Computed values

Meep, on r2SCAN with the gap of HSE06 run on CaC₂-III (space group No. 12) finished: WGP ER (λ = 248 nm) = 6.9 dB, wire-grid polarizer transmittance at 248 nm = 78 %
Meep, on r2SCAN+U with the gap of HSE06 run on CuCr2O4 (space group I41/amd) finished: WGP ER (λ = 248 nm) = 7.5 dB, wire-grid polarizer transmittance at 248 nm = 76 %
Meep, on r2SCAN run on Nb₄CN₃ (space group No. 166), gap: HSE06, wavelength: 248, period: 100, width: 30, height: 100 finished: WGP ER (λ = 248 nm) = 27.9 dB, wire-grid polarizer transmittance at 248 nm = 54 %
Meep, on r2SCAN run on Sc₃FeAl₃Ge₂ (space group No. 189) finished: WGP ER (λ = 248 nm) = 30.4 dB, wire-grid polarizer transmittance at 248 nm = 47 %
Meep, on r2SCAN run on Sc₃MgAg₄ (space group No. 123) finished: WGP ER (λ = 248 nm) = 22.1 dB, wire-grid polarizer transmittance at 248 nm = 44 %
Meep, on r2SCAN run on SrCdBi₂ (space group No. 139) finished: WGP ER (λ = 248 nm) = 21.7 dB, wire-grid polarizer transmittance at 248 nm = 50 %
Meep, on r2SCAN run on Li₂BaPb₃ (space group No. 191) finished: WGP ER (λ = 248 nm) = 20.0 dB, wire-grid polarizer transmittance at 248 nm = 46 %
an index that was given by hand run on Fe₆Ge₂B (space group No. 189), gap: HSE06, wavelength: 248, period: 100, width: 30, height: 150 (remark: with an index that was given by hand) finished: WGP ER (λ = 248 nm) = 28.4 dB, wire-grid polarizer transmittance at 248 nm = 47 %, thin-film refractive index (n) at λ = 248 nm = 1.94, imaginary refractive index k of the film at 248 nm = 2.40
Meep, on r2SCAN run on SrPd₃P₂ (space group No. 12) finished: WGP ER (λ = 248 nm) = 23.3 dB, wire-grid polarizer transmittance at 248 nm = 45 %
Meep, on r2SCAN+rVV10 run on BaAg2Sn2 (space group I4/mmm) finished: WGP ER (λ = 248 nm) = 22.4 dB, wire-grid polarizer transmittance at 248 nm = 44 %
Meep, on r2SCAN+U with the gap of HSE06 run on MgV₂O₅ (space group No. 63) finished: WGP ER (λ = 248 nm) = 2.0 dB, wire-grid polarizer transmittance at 248 nm = 92 %
Meep, on r2SCAN run on Mn₅SiB₂ (space group No. 140) finished: WGP ER (λ = 248 nm) = 30.4 dB, wire-grid polarizer transmittance at 248 nm = 45 %
Meep, on r2SCAN with the gap of HSE06 run on Bi₂CoFeO₆ (space group No. 146) finished: WGP ER (λ = 248 nm) = 28.9 dB, wire-grid polarizer transmittance at 248 nm = 45 %
Meep, on r2SCAN run on TmHgO (space group No. 129) finished: WGP ER (λ = 248 nm) = 15.2 dB, wire-grid polarizer transmittance at 248 nm = 39 %
Meep, on r2SCAN with the gap of VASP's r2SCAN run on Gd6WO12 (space group R-3), gap: own, wavelength: 248, period: 100, width: 30, height: 150 finished: WGP ER (λ = 248 nm) = 13.7 dB, wire-grid polarizer transmittance at 248 nm = 61 %
Meep, on r2SCAN run on PdSn (space group P63/mmc) finished: WGP ER (λ = 248 nm) = 21.2 dB, wire-grid polarizer transmittance at 248 nm = 44 %
Meep, on r2SCAN+U with the gap of HSE06 run on Ni₂V₄O₉ (space group No. 9) finished: WGP ER (λ = 248 nm) = 20.8 dB, wire-grid polarizer transmittance at 248 nm = 53 %
Meep, on r2SCAN with the gap of HSE06 run on orthorhombic perovskite CaCrO₃ finished: WGP ER (λ = 248 nm) = 23.4 dB, wire-grid polarizer transmittance at 248 nm = 50 %
Meep, on r2SCAN+rVV10 with the gap of HSE06 run on Ag₂HgCl₅ (space group No. 15) finished: WGP ER (λ = 248 nm) = 4.8 dB, wire-grid polarizer transmittance at 248 nm = 81 %
Meep, on r2SCAN run on CoNi3Ga (space group R-3m) finished: WGP ER (λ = 248 nm) = 26.8 dB, wire-grid polarizer transmittance at 248 nm = 44 %
Meep, on r2SCAN run on V₆MnGa (space group No. 200) finished: WGP ER (λ = 248 nm) = 28.5 dB, wire-grid polarizer transmittance at 248 nm = 56 %
Meep, on r2SCAN run on YFe₂Ge₂ (space group No. 139) finished: WGP ER (λ = 248 nm) = 33.1 dB, wire-grid polarizer transmittance at 248 nm = 44 %
Meep, on r2SCAN with the gap of VASP's G₀W₀@r2SCAN run on inverse spinel NiFe₂O₄ (space group No. 74), gap: G0W0, wavelength: 248, period: 100, width: 30, height: 150 finished: WGP ER (λ = 248 nm) = 20.1 dB, wire-grid polarizer transmittance at 248 nm = 45 %
Meep, on r2SCAN run on Sc₄Bi₃Se (space group No. 65) finished: WGP ER (λ = 248 nm) = 27.9 dB, wire-grid polarizer transmittance at 248 nm = 45 %
Meep, on r2SCAN+U with the gap of HSE06 run on lepidocrocite (FeO(OH)) (space group No. 36) finished: WGP ER (λ = 248 nm) = 17.6 dB, wire-grid polarizer transmittance at 248 nm = 56 %
Meep, on r2SCAN with the gap of HSE06 run on Ho₂AgO₄ (space group No. 64) finished: WGP ER (λ = 248 nm) = 4.4 dB, wire-grid polarizer transmittance at 248 nm = 73 %
Meep, on r2SCAN+rVV10 run on Hg₄TeSe₃ (space group No. 31) finished: WGP ER (λ = 248 nm) = 15.6 dB, wire-grid polarizer transmittance at 248 nm = 47 %
Meep, on r2SCAN+U with the gap of HSE06 run on RbMoO(PO₄)Cl (space group No. 129) finished: WGP ER (λ = 248 nm) = 4.7 dB, wire-grid polarizer transmittance at 248 nm = 78 %
Meep, on r2SCAN run on Li₆ZnGe₂ (space group No. 12) finished: WGP ER (λ = 248 nm) = 20.8 dB, wire-grid polarizer transmittance at 248 nm = 47 %
Meep, on r2SCAN with the gap of HSE06 run on Aurivillius-phase SrBi₂Nb₂O₉ (space group No. 36) finished: WGP ER (λ = 248 nm) = 11.4 dB, wire-grid polarizer transmittance at 248 nm = 57 %
Meep, on r2SCAN run on Mn₂Pd₄AlSn (space group No. 166) finished: WGP ER (λ = 248 nm) = 28.0 dB, wire-grid polarizer transmittance at 248 nm = 45 %
Meep, on r2SCAN run on Fe₂MoAl (space group No. 225) finished: WGP ER (λ = 248 nm) = 24.9 dB, wire-grid polarizer transmittance at 248 nm = 49 %